We ran r²SCAN ΔSCF on r²SCAN+rVV10 geometries on a Cl atom (in Cl3Hf; bonded to Hf; Cl-Hf 2.32 Å; one of 2 alike) of reacted HfCl4 (split into Cl3Hf (on F and O) and Cl (on Al)) on amorphous Al₂O₃ surface with F at an areal density of 7.2 atoms/nm² (adsorbed at a surface density of 0.90 × 10¹⁴ per cm²) (remark: its lab check passed, but had no case like this; one small patch, and a learned potential made the glass; the surface is metastable, as it has a lower form; other products may be lower) and found that its core-level Cl 2p3/2 binding energy (from the vacuum level of the adsorbate-free surface, calibrated to one measured line) is 205.04 eV. When a Cl atom (in Cl2HHfO2; bonded to Hf; one of 2 alike) of the adsorbed product of the step O-HfCl3* + H2O2 → O-HfCl2(OOH)* + HCl (earlier: HfCl4 binds at O-H and loses Cl as HCl) on (101) face of alpha-cristobalite SiO₂ carrying 4.9 hydroxyls per square nanometre as single silanols (adsorbed at a surface density of 0.61 × 10¹⁴ per cm²) is calculated with r²SCAN ΔSCF on r²SCAN+rVV10 geometries (remark: its lab check passed, but had no case like this; the product may have lower forms), the core-level Cl 2p3/2 binding energy (from the vacuum level of the adsorbate-free surface, calibrated to one measured line) is 204.81 eV. We ran PBEsol ΔSCF on r²SCAN+rVV10 geometries on a Cl atom (in Cl3Ta; bonded to Ta, and to Ni of the surface; one of 2 alike) of reacted TaCl5 (split into Cl3Ta (on Ni and Si) and 2 × Cl (on Si)) on clean (010) face of orthorhombic NiSi (Pnma, shortest axis b) (adsorbed at a surface density of 0.89 × 10¹⁴ per cm²) (remark: its lab check passed, but had no case like this; the thin slab distorts; the surface is metastable, as it has a lower form; other products may be lower) and found that its core-level Cl 2p3/2 binding energy (from the Fermi level, calibrated to one measured line) is 199.27 eV. We ran PBEsol ΔSCF on r²SCAN+rVV10 geometries on a Cl atom (bonded to Si, and to Ru of the surface; one of 3 alike) of intact adsorbed SiCl4 on bare (0001)-oriented ruthenium surface (adsorbed at a surface density of 0.99 × 10¹⁴ per cm²) (remark: its lab check passed, but had no case like this; at best metastable, as a reacted form is lower) and found that its core-level Cl 2p3/2 binding energy (from the Fermi level, calibrated to one measured line) is 200.53 eV. When a Cl atom (in Cl3Ti; bonded to Ti, and to 2 Mo of the surface; Cl-Ti 2.48 Å, Cl-surface Mo 2.61 Å) of the adsorbed product of the step TiCl4 → TiCl3* + Cl* on bare (110)-oriented molybdenum surface (adsorbed at a surface density of 0.89 × 10¹⁴ per cm²) is calculated with RPBE ΔSCF on r²SCAN+rVV10 geometries (remark: its lab check passed, but had no case like this; the product may have lower forms), the core-level Cl 2p3/2 binding energy (from the Fermi level, calibrated to one measured line) is 199.64 eV. We ran HSE06 ΔSCF on r²SCAN+rVV10 geometries on a Cl atom (in Cl2MoO2; bonded to Mo; one of 2 alike) of reacted MoO2Cl2 (turned into Cl3MoO2 (with Cl from the slab, on Si)) on Cl–Si(100)(2×1) with one Si–Cl bond per dimer atom (adsorbed at a surface density of 0.85 × 10¹⁴ per cm²) (remark: its lab check passed, but had no case like this; other products may be lower; less sure, as electrons probably drifted into a level that the hole pulls down) and found that its core-level Cl 2p3/2 binding energy (from the vacuum level of the adsorbate-free surface, calibrated to one measured line) is 203.94 eV. We ran HSE06 ΔSCF on r²SCAN+rVV10 geometries on a Cl atom (in ClMoO2; bonded to Mo; accepting an H bond from O) of the adsorbed product of the step O-H* + MoO2Cl2 → O-MoO2Cl* + HCl on amorphous HfO₂ surface with OH at an areal density of 6.7 nm⁻² (adsorbed at a surface density of 0.84 × 10¹⁴ per cm²) (remark: its lab check passed, but had no case like this; one small patch, and a learned potential made the glass; the product may have lower forms) and found that its core-level Cl 2p3/2 binding energy (from the vacuum level of the adsorbate-free surface, calibrated to one measured line) is 203.27 eV. We ran r²SCAN ΔSCF on r²SCAN+rVV10 geometries on a Cl atom (bonded to In, and to In of the surface) of intact adsorbed InCl3 on amorphous InGaZnO₄ surface with OH at an areal density of 6.9 nm⁻² (adsorbed at a surface density of 0.86 × 10¹⁴ per cm²) (remark: its lab check passed, but had no case like this; one small patch, and a learned potential made the glass; the surface is metastable, as it has a lower form; partly dissociated, with a bond stretched by over 18%; a bond of the surface opens) and found that its core-level Cl 2p3/2 binding energy (from the vacuum level of the adsorbate-free surface, calibrated to one measured line) is 203.64 eV. We ran PBEsol ΔSCF on r²SCAN+rVV10 geometries on a Cl atom (bonded to H, and to Ir of the surface; donating an H bond to O) of intact adsorbed HCl on Ir(111)-(2×2)-O (θ = 1/4, fcc sites) (adsorbed at a surface density of 0.98 × 10¹⁴ per cm²) (remark: at best metastable, as a reacted form is lower) and found that its core-level Cl 2p3/2 binding energy (from the Fermi level, calibrated to one measured line) is 200.12 eV. When a Cl atom (bonded to Hf; accepting an H bond from N, accepting an H bond from O; one of 4 alike) of intact adsorbed HfCl4 on β-Si₃N₄(0001) termination carrying 6.0 OH + 6.0 NH per nm² (adsorbed at a surface density of 0.67 × 10¹⁴ per cm²) is calculated with HSE06 ΔSCF on r²SCAN+rVV10 geometries (remark: its lab check passed, but had no case like this; the surface is metastable, as it has a lower form; a bond of the surface opens), the core-level Cl 2p3/2 binding energy (from the vacuum level of the adsorbate-free surface, calibrated to one measured line) is 204.38 eV. When a Cl atom (bonded to Si, and to Ru of the surface; one of 2 alike) of intact adsorbed SiH2Cl2 on bare (110) face of RuAl (adsorbed at a surface density of 1.00 × 10¹⁴ per cm²) is calculated with RPBE ΔSCF on r²SCAN+rVV10 geometries (remark: its lab check passed, but had no case like this; at best metastable, as a reacted form is lower), the core-level Cl 2p3/2 binding energy (from the Fermi level, calibrated to one measured line) is 200.56 eV.